DFT results

Q: What does r2SCAN give for Hf<sub>4</sub>N<sub>3</sub> (space group No. 12)?
A: The mean interband ε2 from 800 to 2500 nm is 19.

Task: estimate the r2SCAN result for Sc<sub>6</sub>SiTe<sub>3</sub>S<sub>2</sub> (space group No. 12).
Answer: mean interband ε2 from 800 to 2500 nm 9.5

Task: estimate the r2SCAN result for Ga<sub>2</sub>CuHf (space group No. 123).
Answer: mean interband ε2 from 800 to 2500 nm 20

Task: estimate the r2SCAN result for SnGa<sub>2</sub>Pd<sub>8</sub> (space group No. 12).
Answer: mean interband ε2 from 800 to 2500 nm 35

Q: What does r2SCAN give for Ir<sub>3</sub>RuTh<sub>2</sub>Si<sub>4</sub> (space group No. 115)?
A: The mean interband ε2 from 800 to 2500 nm is 25.

Task: estimate the r2SCAN result for Pt<sub>2</sub>Pd<sub>3</sub>Ta<sub>2</sub> (space group No. 12).
Answer: mean interband ε2 from 800 to 2500 nm 24

Q: What does r2SCAN give for Al<sub>2</sub>Pd<sub>8</sub>Ti (space group No. 12)?
A: The mean interband ε2 from 800 to 2500 nm is 44.

Q: What does r2SCAN give for InAuPd<sub>6</sub> (space group No. 12)?
A: The mean interband ε2 from 800 to 2500 nm is 37.